1. Pt4Se3S3Te2, sheet: PET-MAD-S 1.6+D3(BJ) (machine-learned potential) ΔE_mix vs. isostructural 2D Pt2Se3Te and 2D Pt2S3Te 3.509 meV per atom
2. Pt4SeS5Te2, sheet: DFT-PBE (remark: doubtful: it includes the strain energy of another functional's geometry) ΔE_mix vs. isostructural 2D Pt2Se3Te and 2D Pt2S3Te 7.459 meV per atom